With DFT-PBEsol, we obtain for Ag substituting for Pd in ZrRhPdAu (Pmmm, orthorhombic) (1 in 8) a density of states N(E) averaged over approximately EF ± 0.4 eV of 0.566 states/eV per atom.